{"formula": "Cu2CdSiSe4", "sg": "Pmn21", "case": "Cu on Si's site", "xc": "HSE06", "remark": "further charges may be stable", "(1-/0) defect level above the top of the valence band [eV]": 0.38, "(1-/0) defect level below the bottom of the conduction band [eV]": 1.19, "(2-/1-) defect level above the top of the valence band [eV]": 0.95, "(2-/1-) defect level below the bottom of the conduction band [eV]": 0.62}